Calculated properties

compound & case & theory & remark & result \\
\hline
Zn-O bond cleavage in Zn(OH)(H2O)2-OZn(OH)(H2O)2 (a cluster model for In, Ga, Zn or Sn oxides such as IGZO or ITO) by aqueous H2SO4 & 3 more waters included explicitly, 1 mol dm⁻³ etchant with its components already associated, metal first takes up the new ligand & PBE0-D3(BJ)/SMD//B3LYP-D4 & this method missed its lab check; the metal has fewer neighbors than in many solids, so may react far more easily than its film; the metal may hold too few waters; ωB97M-V's barriers on metals are below measured ones; forms with a further bridge, which can be much lower, were left out & overall free-energy barrier ΔG‡ (25 °C, largest climb from the reactants or any earlier minimum) 31.8 kJ/mol; log10 of the Eyring rate constant per bond (s⁻¹) at 25 °C and 1 M preassociated etchant 7.2 \\
Ga(OH)2(H2O)–PH2 + H2O (aqueous Ga–P cleavage, GaP cluster model) & neat H₂O, hydrolytic route, 3 added explicit H₂O & LC-ωPBE-D3(BJ)/SMD//B3LYP-D4 & this method missed its lab check; the metal has fewer neighbors than in many solids, so may react far more easily than its film; the metal may hold too few waters; ωB97M-V's barriers on metals are below measured ones & overall free-energy barrier ΔG‡ (25 °C, largest climb from the reactants or any earlier minimum) 56.9 kJ/mol; log10 k (Eyring, per bond, k in s⁻¹, 25 °C, pure water) 2.8 \\
cleavage of the Si–N bond of the silicon nitride cluster model Si(NH2)F2-N(SiH3)2 by HF in aqueous solution & with 3 extra explicit water molecules and 1 M etchant, via an associative route & ωB97M-V/SMD//B3LYP-D4 & this method missed its lab check; ωB97M-V's Si-N barriers are far below those from measured etch rates & overall free-energy barrier ΔG‡ (25 °C, largest climb from the reactants or any earlier minimum) 38.0 kJ/mol; decadic logarithm of the Eyring–Polanyi rate per bond in s⁻¹ at 25 °C with etchant at 1 mol dm⁻³ 6.1; log10 of the dilute-limit bimolecular TST rate constant per bond in M⁻¹ s⁻¹ at 25 °C 6.1 \\
Si–C scission (cluster: Si(OH)3-CH3, model for: low-k SiCOH, etchant: aq. HF with H3O⁺) & 3 further explicit waters, etchant at 1 mol/L, its parts already together, an alternative to the lowest path found, dissociative path & LC-ωPBE-D3(BJ)/SMD//B3LYP-D4 & this method missed its lab check & overall free-energy barrier ΔG‡ (25 °C, largest climb from the reactants or any earlier minimum) 171.0 kJ/mol \\
Si–H bond cleavage in the silicon cluster model SiH(SiH3)2-H by OH⁻ in aqueous solution & with 6 extra explicit water molecules and 1 M etchant, via an associative route & ωB97M-V/SMD//B3LYP-D4 & this method missed its lab check & overall free-energy barrier ΔG‡ (25 °C, largest climb from the reactants or any earlier minimum) 69.2 kJ/mol; decadic logarithm of the Eyring–Polanyi rate per bond in s⁻¹ at 25 °C with etchant at 1 mol dm⁻³ 0.7; log10 of the dilute-limit bimolecular TST rate constant per bond in M⁻¹ s⁻¹ at 25 °C 0.7 \\
the aqueous cleavage of the Si-Si bond of Si(SiH3)(OH)2-SiH3 (a cluster model of silicon) by NH3 & 3 further explicit waters, etchant at 1 mol/L, associative path & ωB97M-V/C-PCM//B3LYP-D4 & this method missed its lab check & overall free-energy barrier ΔG‡ (25 °C, largest climb from the reactants or any earlier minimum) 93.5 kJ/mol; decadic logarithm of the Eyring–Polanyi rate per bond in s⁻¹ at 25 °C with etchant at 1 mol dm⁻³ -3.6 \\
Si–O scission in Si(OCH3)2(CH2CH2CH3)-OCH3 by OH⁻(aq) & with 3 extra explicit water molecules and 1 M etchant, via an associative route & ωB97M-V/SMD//B3LYP-D4 & this method missed its lab check & overall free-energy barrier ΔG‡ (25 °C, largest climb from the reactants or any earlier minimum) 78.5 kJ/mol; decadic logarithm of the Eyring–Polanyi rate per bond in s⁻¹ at 25 °C with etchant at 1 mol dm⁻³ -1.0; log10 of the dilute-limit bimolecular TST rate constant per bond in M⁻¹ s⁻¹ at 25 °C -1.0 \\
Si(OH)3-SiH3 + H2O (F⁻-assisted aqueous Si–Si cleavage, Si cluster model) & associative alternative to the lowest reaction path identified, at 1 M etchant with 3 more explicit waters & ωB97M-V/SMD//B3LYP-D4 & this method missed its lab check & overall free-energy barrier ΔG‡ (25 °C, largest climb from the reactants or any earlier minimum) 76.5 kJ/mol \\
silicon nitride wet-etch step in which aqueous H3O⁺ breaks the Si-N bond of the model cluster Si(NHSiH3)2F-NHSiH3 by acid hydrolysis & associative alternative to the lowest reaction path identified, at 1 M etchant with 3 more explicit waters & ωB97M-V/SMD//B3LYP-D4 & this method missed its lab check; ωB97M-V's Si-N barriers are far below those from measured etch rates & overall free-energy barrier ΔG‡ (25 °C, largest climb from the reactants or any earlier minimum) 49.3 kJ/mol \\
Ge(GeH3)2F-H + H2O2 reaction (Ge–H oxidation, aqueous, Ge cluster model) & 3 extra explicit H2O, [etchant] = 1 M, multistep oxidation pathway & PBE0-D3(BJ)/SMD//B3LYP-D4 & this method missed its lab check; ωB97M-V's barriers for Ge and SiGe are far above those from measured etch rates & overall free-energy barrier ΔG‡ (25 °C, largest climb from the reactants or any earlier minimum) 132.5 kJ/mol; decadic logarithm of the Eyring–Polanyi rate per bond in s⁻¹ at 25 °C with etchant at 1 mol dm⁻³ -10.4 \\
Al–O cleavage of [Al(OH)3-OSi(OH)3]⁻(aq) by OH⁻(aq) (Al silicate cluster model) & 3 more waters included explicitly, 1 mol dm⁻³ etchant, proceeds by hydrolysis & ωB97M-V/SMD//B3LYP-D4 & this method missed its lab check; continuum solvation is poor at so high a charge; the metal has fewer neighbors than in many solids, so may react far more easily than its film; the metal may hold too few waters; ωB97M-V's barriers on metals are below measured ones; forms with a further bridge, which can be much lower, were left out & overall free-energy barrier ΔG‡ (25 °C, largest climb from the reactants or any earlier minimum) 39.0 kJ/mol; decadic logarithm of the Eyring–Polanyi rate per bond in s⁻¹ at 25 °C with etchant at 1 mol dm⁻³ 6.0 \\
the aqueous cleavage of the B-F bond of [B(OH)F2-F]⁻ by OH⁻ & 3 further explicit waters, etchant at 1 mol/L, dissociative path & r2SCAN-D4/SMD//B3LYP-D4 & this method missed its lab check; continuum solvation is poor at so high a charge & overall free-energy barrier ΔG‡ (25 °C, largest climb from the reactants or any earlier minimum) 76.6 kJ/mol; decadic logarithm of the Eyring–Polanyi rate per bond in s⁻¹ at 25 °C with etchant at 1 mol dm⁻³ -0.6 \\
Si-O bond breaking by H3PO4(aq) in SiO2 modeled as a Si(OH)3-OSi(OH)3 cluster & with 3 extra explicit water molecules and 1 M etchant, via an associative route & ωB97M-V/C-PCM//B3LYP-D4 & this method missed its lab check & overall free-energy barrier ΔG‡ (25 °C, largest climb from the reactants or any earlier minimum) 69.2 kJ/mol; decadic logarithm of the Eyring–Polanyi rate per bond in s⁻¹ at 25 °C with etchant at 1 mol dm⁻³ 0.7 \\
aqueous-phase Si–O bond scission by HF + H3O⁺ in the SiO2 model cluster Si(OH)2F-OSiH3 & with 3 extra water molecules treated explicitly, 1 mol L⁻¹ preassembled etchant, via an associative pathway & r2SCAN-D4/SMD//B3LYP-D4 & this method missed its lab check & overall free-energy barrier ΔG‡ (25 °C, largest climb from the reactants or any earlier minimum) 53.2 kJ/mol; log10 of the Eyring rate constant per bond (s⁻¹) at 25 °C and 1 M preassociated etchant 3.5 \\
the aqueous cleavage of the B-O bond of B(OH)F-OSi(OH)3 (a cluster model of borosilicate glass) by F⁻ & 3 further explicit waters, etchant at 1 mol/L, associative path & r2SCAN-D4/SMD//B3LYP-D4 & this method missed its lab check; rough, as its top isn't a saddle & overall free-energy barrier ΔG‡ (25 °C, largest climb from the reactants or any earlier minimum) 90.1 kJ/mol; decadic logarithm of the Eyring–Polanyi rate per bond in s⁻¹ at 25 °C with etchant at 1 mol dm⁻³ -3.0 \\
the aqueous cleavage of the Ti-O bond of Ti(OH)3-OSi(OH)3 (a cluster model of a silicate of Ti) by F⁻ & 3 further explicit waters, etchant at 1 mol/L, a path on which the metal first binds the new group & LC-ωPBE-D3(BJ)/SMD//B3LYP-D4 & this method missed its lab check; the metal has fewer neighbors than in many solids, so may react far more easily than its film; the metal may hold too few waters; ωB97M-V's barriers on metals are below measured ones; forms with a further bridge, which can be much lower, were left out & overall free-energy barrier ΔG‡ (25 °C, largest climb from the reactants or any earlier minimum) 44.6 kJ/mol; decadic logarithm of the Eyring–Polanyi rate per bond in s⁻¹ at 25 °C with etchant at 1 mol dm⁻³ 5.0 \\